Simulation summary

Q: What does r2SCAN+SOC give for free carriers (electrons) in ZrSnTe$_{4}$ in Cmc2$_{1}$, orthorhombic (remark: The undoped crystal's own electrons and holes change the coefficient by 10 μV/K or more up to 10¹⁹ per cm³ at 600 K and up to 10²⁰ at 900 K, and the second set's often at heavier doping and lower temperature too. Those values, of which some even have their sign reversed, hang on the gap, and on giving electrons and holes the same relaxation time. r2SCAN usually makes a gap too narrow. HSE06 gives these bands a gap of 0.50 eV)?
A: The Seebeck coefficient at 300 K and a carrier concentration of 1e+18 cm⁻³ is -471 μV/K, the Seebeck coefficient at 300 K and a carrier concentration of 1e+19 cm⁻³ is -284 μV/K, the Seebeck coefficient at 300 K and a carrier concentration of 1e+20 cm⁻³ is -126 μV/K and the Seebeck coefficient at 300 K and a carrier concentration of 1e+21 cm⁻³ is -29 μV/K.

Task: estimate the HSE06+SOC result for hole transport in WP$_{2}$ in Cmc2$_{1}$, orthorhombic.
Answer: Seebeck coefficient at 300 K and a carrier concentration of 1e+18 cm⁻³ 3 μV/K, Seebeck coefficient at 300 K and a carrier concentration of 1e+19 cm⁻³ 3 μV/K, Seebeck coefficient at 300 K and a carrier concentration of 1e+20 cm⁻³ 3 μV/K and Seebeck coefficient at 300 K and a carrier concentration of 1e+21 cm⁻³ 2 μV/K

Task: estimate the r2SCAN+SOC result for free carriers (electrons) in cubic NiAs$_{2}$ (remark: The undoped crystal's own electrons and holes change the coefficient by 10 μV/K or more up to 10²¹ per cm³ at 300 K, up to 10²¹ at 600 K and up to 10²¹ at 900 K, and the second set's often at heavier doping and lower temperature too. Those values, of which some even have their sign reversed, hang on the overlap, and on giving electrons and holes the same relaxation time. r2SCAN can close a real gap. HSE06 gives these bands no gap).
Answer: Seebeck coefficient at 300 K and a carrier concentration of 1e+18 cm⁻³ 28 μV/K, Seebeck coefficient at 300 K and a carrier concentration of 1e+19 cm⁻³ 28 μV/K, Seebeck coefficient at 300 K and a carrier concentration of 1e+20 cm⁻³ 27 μV/K and Seebeck coefficient at 300 K and a carrier concentration of 1e+21 cm⁻³ 8 μV/K

Task: estimate the r2SCAN+SOC result for electrons in Cu2HgSnTe4 in I-42m (remark: The undoped crystal's own electrons and holes change the coefficient by 10 μV/K or more up to 10¹⁹ per cm³ at 300 K, up to 10²⁰ at 600 K and up to 10²⁰ at 900 K, and the second set's often at heavier doping and lower temperature too. Those values hang on the overlap, and on giving electrons and holes the same relaxation time. r2SCAN can close a real gap. HSE06 gives these bands a gap of 0.19 eV).
Answer: Seebeck coefficient at 300 K and a carrier concentration of 1e+18 cm⁻³ -8 μV/K, Seebeck coefficient at 300 K and a carrier concentration of 1e+19 cm⁻³ -11 μV/K, Seebeck coefficient at 300 K and a carrier concentration of 1e+20 cm⁻³ -39 μV/K and Seebeck coefficient at 300 K and a carrier concentration of 1e+21 cm⁻³ -18 μV/K

Q: What does r2SCAN+SOC give for hole transport in chalcopyrite-type CuPN$_{2}$?
A: The Seebeck coefficient at 300 K and a carrier concentration of 1e+18 cm⁻³ is 784 μV/K, the Seebeck coefficient at 300 K and a carrier concentration of 1e+19 cm⁻³ is 585 μV/K, the Seebeck coefficient at 300 K and a carrier concentration of 1e+20 cm⁻³ is 389 μV/K and the Seebeck coefficient at 300 K and a carrier concentration of 1e+21 cm⁻³ is 203 μV/K.

Task: estimate the r2SCAN+SOC result for holes in NdAsO4 in I41/a (remark: The holes are so heavy that they may hop rather than move in bands, which the calculation assumes).
Answer: Seebeck coefficient at 300 K and a carrier concentration of 1e+18 cm⁻³ 772 μV/K, Seebeck coefficient at 300 K and a carrier concentration of 1e+19 cm⁻³ 574 μV/K, Seebeck coefficient at 300 K and a carrier concentration of 1e+20 cm⁻³ 376 μV/K and Seebeck coefficient at 300 K and a carrier concentration of 1e+21 cm⁻³ 189 μV/K

Q: What does r2SCAN+SOC give for holes in Ba2MoO3F4 in Cc (remark: The holes are so heavy that they may hop rather than move in bands, which the calculation assumes)?
A: The Seebeck coefficient at 300 K and a carrier concentration of 1e+18 cm⁻³ is 775 μV/K, the Seebeck coefficient at 300 K and a carrier concentration of 1e+19 cm⁻³ is 576 μV/K, the Seebeck coefficient at 300 K and a carrier concentration of 1e+20 cm⁻³ is 378 μV/K and the Seebeck coefficient at 300 K and a carrier concentration of 1e+21 cm⁻³ is 179 μV/K.

Task: estimate the HSE06+SOC result for holes in NaMg(SO4)F·2H2O in P21/m (remark: The holes are so heavy that they may hop rather than move in bands, which the calculation assumes).
Answer: Seebeck coefficient at 300 K and a carrier concentration of 1e+18 cm⁻³ 746 μV/K, Seebeck coefficient at 300 K and a carrier concentration of 1e+19 cm⁻³ 547 μV/K, Seebeck coefficient at 300 K and a carrier concentration of 1e+20 cm⁻³ 350 μV/K and Seebeck coefficient at 300 K and a carrier concentration of 1e+21 cm⁻³ 158 μV/K

Task: estimate the r2SCAN+SOC result for electrons in LaCuS2 in P21/c.
Answer: Seebeck coefficient at 300 K and a carrier concentration of 1e+18 cm⁻³ -454 μV/K, Seebeck coefficient at 300 K and a carrier concentration of 1e+19 cm⁻³ -262 μV/K, Seebeck coefficient at 300 K and a carrier concentration of 1e+20 cm⁻³ -116 μV/K and Seebeck coefficient at 300 K and a carrier concentration of 1e+21 cm⁻³ -61 μV/K

Q: What does HSE06+SOC give for holes in BaSb2F12 in P-1 (remark: The holes are so heavy that they may hop rather than move in bands, which the calculation assumes)?
A: The Seebeck coefficient at 300 K and a carrier concentration of 1e+18 cm⁻³ is 809 μV/K, the Seebeck coefficient at 300 K and a carrier concentration of 1e+19 cm⁻³ is 611 μV/K, the Seebeck coefficient at 300 K and a carrier concentration of 1e+20 cm⁻³ is 413 μV/K and the Seebeck coefficient at 300 K and a carrier concentration of 1e+21 cm⁻³ is 217 μV/K.

Task: estimate the r2SCAN+SOC result for hole transport in brushite CaHPO$_{4}$·2H$_{2}$O (remark: The holes are so heavy that they may hop rather than move in bands, which the calculation assumes).
Answer: Seebeck coefficient at 300 K and a carrier concentration of 1e+18 cm⁻³ 790 μV/K, Seebeck coefficient at 300 K and a carrier concentration of 1e+19 cm⁻³ 592 μV/K, Seebeck coefficient at 300 K and a carrier concentration of 1e+20 cm⁻³ 394 μV/K and Seebeck coefficient at 300 K and a carrier concentration of 1e+21 cm⁻³ 196 μV/K

Task: estimate the r2SCAN+SOC result for holes in Al2Ge2O7 in P21/c.
Answer: Seebeck coefficient at 300 K and a carrier concentration of 1e+18 cm⁻³ 740 μV/K, Seebeck coefficient at 300 K and a carrier concentration of 1e+19 cm⁻³ 542 μV/K, Seebeck coefficient at 300 K and a carrier concentration of 1e+20 cm⁻³ 346 μV/K and Seebeck coefficient at 300 K and a carrier concentration of 1e+21 cm⁻³ 166 μV/K

Task: estimate the r2SCAN+SOC result for free carriers (electrons) in beta-Mg$_{2}$P$_{2}$O$_{7}$.
Answer: Seebeck coefficient at 300 K and a carrier concentration of 1e+18 cm⁻³ -397 μV/K, Seebeck coefficient at 300 K and a carrier concentration of 1e+19 cm⁻³ -207 μV/K and Seebeck coefficient at 300 K and a carrier concentration of 1e+20 cm⁻³ -65 μV/K

Q: What does HSE06+SOC give for free carriers (electrons) in alpha-quartz BeF$_{2}$?
A: The Seebeck coefficient at 300 K and a carrier concentration of 1e+18 cm⁻³ is -437 μV/K, the Seebeck coefficient at 300 K and a carrier concentration of 1e+19 cm⁻³ is -244 μV/K and the Seebeck coefficient at 300 K and a carrier concentration of 1e+20 cm⁻³ is -86 μV/K.

Q: What does HSE06+SOC give for free carriers (electrons) in Ag$_{3}$SbSe$_{2}$S$_{2}$ in C2, monoclinic?
A: The Seebeck coefficient at 300 K and a carrier concentration of 1e+18 cm⁻³ is -293 μV/K, the Seebeck coefficient at 300 K and a carrier concentration of 1e+19 cm⁻³ is -121 μV/K and the Seebeck coefficient at 300 K and a carrier concentration of 1e+20 cm⁻³ is -33 μV/K.

Q: What does r2SCAN+SOC give for electrons in Ag2MgSiTe4 in I-42m (remark: The undoped crystal's own electrons and holes change the coefficient by 10 μV/K or more up to 10¹⁸ per cm³ at 900 K, and the second set's often at heavier doping and lower temperature too. Those values hang on the gap, and on giving electrons and holes the same relaxation time. r2SCAN usually makes a gap too narrow. HSE06 gives these bands a gap of 1.22 eV)?
A: The Seebeck coefficient at 300 K and a carrier concentration of 1e+18 cm⁻³ is -288 μV/K, the Seebeck coefficient at 300 K and a carrier concentration of 1e+19 cm⁻³ is -155 μV/K, the Seebeck coefficient at 300 K and a carrier concentration of 1e+20 cm⁻³ is -91 μV/K and the Seebeck coefficient at 300 K and a carrier concentration of 1e+21 cm⁻³ is -38 μV/K.